First-principles data

According to r2SCAN meta-GGA, Ca3RhCu (P21/m) has an a of 7.754 Å, a lattice parameter b of 4.256 Å, a c-axis length of 8.147 Å, a density of 3.856 g/cc, an avg. NN distance rNN of 2.828 Å and a β (conventional cell) of 113.3 degrees.

According to DFT-LDA, Zr3Ir2RhAl3(10-10) surface (P-62m) (18.3 Å thin film) has a WF of 4.2 eV.

According to revTPSS, a Ni substitutional on Co (NiCo) (site 5 of 5) in FeCo9 (P-6m2) (11.1% Ni doping) has a density of states within about 0.4 eV of the Fermi energy of 0.888 states/eV per atom, an electron spin polarization in an energy window around EF of -62.03 %, a net spin magnetisation per cell of 16.62 Bohr magnetons and a maximum local spin moment of 2.490 Bohr magnetons.

According to rMS-RPBEl, PtNi4 (I4/m) has a density of states within about 0.2 eV of the Fermi energy of 1.161 states/eV per atom, an electron spin polarization in an energy window around EF of -70.13 % and a maximum local spin moment of 0.774 Bohr magnetons.

According to r2SCAN meta-GGA, Pd3Te2(100) surface (Cmcm) (7.8 Å thin film) has an avg. NN distance rNN of 2.643 Å, an extent of the slab's atomic coordinates along the surface normal of 6.422 Å and a minimum distance between any two atoms of 2.595 Å.

At the HSE06 hybrid DFT level, the (10-10) surface of BaRh2Sb (R-3m) (3.9 Å film) shows a WF of 2.8 eV.

According to r2SCAN meta-GGA, FeIr3Zn2(010) surface (Cmmm) (6.3 Å thin film) has an E_surf of 2.4 J/m2.

According to HSE06 hybrid DFT, a slab model of the (110) surface of HfFeRhAl (around 9 angstroms thick, outermost aluminum swapped out for indium) has a density of states within about 0.2 eV of the Fermi energy of 0.251 states/eV per atom, an electron spin polarization in an energy window around EF of 28.59 % and a maximum local spin moment of 2.536 Bohr magnetons.

At the HSEsol level, Ga8N2AsP3Sb2 (C2) shows a theoretical bandgap of 1.5 eV.

At the PET-OMAD-S (machine-learned potential) level, a Sn substitutional on In (SnIn) (site 1 of 3) in La2RhIn8 (Cmmm) (1 in every 24 substituted) shows a substitutional energy of -0.3 eV.

At the r2SCAN meta-GGA level, Mg2Zn3STe4(11-20) surface (R3m) (6.4 Å thin film) shows an ionisation energy of 5.6 eV.

According to HSE06 hybrid DFT, a Se substitutional on Te (SeTe) in Nb5Te (C2/m) (1 in every 4 substituted) has a substitutional energy of -0.1 eV.

According to DFT (PBEsol), the (001) surface of ZrIr4Sn6 (I-42m) (9.6 Å film) has a WF of 4.6 eV.

At the PBEsol+SOC level, a Fe substitutional on Co (FeCo) (site 1 of 5) in Mn3Co5Ni2 (P4mm) (20% Fe doping) (remark: not the ground state; doubtful) shows a net spin magnetisation per cell of 9.092 Bohr magnetons.

According to HSE06 hybrid DFT, RbHS (P21/m) has an atomic volume of 27 Å^3/atom.

According to r2SCAN meta-GGA, a Zr substitutional on In (ZrIn) (site 2 of 2) in Gd3InO6 (R-3) (1 in every 4 substituted) has a net spin magnetisation per cell of 85 Bohr magnetons and a maximum local spin moment of 6.924 Bohr magnetons.

At the AM05 level, a neutral missing Ag atom (VAg) (site 1 of 2) in Au4Ag3Al (P4/mmm) (32-atom host supercell, chemical potentials taken from the elemental phases) (remark: doubtful: it includes the strain energy of another functional's geometry) shows a formation energy E_f of 1.2 eV.

At the HSE06 hybrid DFT level, a neutral missing O atom (VO) in ZnBi2O6 (P-31m) (27-atom host supercell, chemical potentials taken from the elemental phases) (remark: doubtful: it includes the strain energy of another functional's geometry) shows a formation energy E_f of 0.5 eV.

According to PET-MAD-S 1.6 (machine-learned potential), ZrTi6Sb6(10-11) surface (P6/mmm) (8.6 Å thin film) has an E_surf of 1.1 J/m2.

According to DFT (PBEsol), Ba3EuH4Cl4 (I4mm) has an atomic volume of 21 Å^3/atom.

According to r2SCAN meta-GGA, a Pt substitutional on Pd (PtPd) in Y3PdAg2 (P4/mmm) (1 in every 4 substituted) has a density of states within about 0.4 eV of the Fermi energy of 0.684 states/eV per atom.

At the vdW-DF-cx level, BaSrAs4F16 (C2/m) (remark: doubtful: it includes the strain energy of another functional's geometry) shows a mixing enthalpy with respect to C2/m BaAs2F8 and C2/m SrAs2F8 of 9.537 meV/atom.

At the DFT (PBEsol) level, the (11-20) surface of CuPbF6 (R-3) (10.8 Å film) shows a maximum local spin moment of 0.717 Bohr magnetons.

According to DFT (PBEsol), a Bi substitutional on Si (BiSi) in tetragonal SiS2 (I-42d) (1 in every 16 substituted) has a net spin magnetisation per cell of 1 Bohr magnetons and a maximum local spin moment of 0.122 Bohr magnetons.